DFT results

Task: estimate the DFT (PBEsol) result for a two-dimensional crystal of vanadium diselenide (in the VS2 lattice).
Answer: work function 4.96 eV

Q: What does DFT-LDA give for a sheet of Re2Se3Te (remark: doubtful)?
A: The work function is 4.56 eV.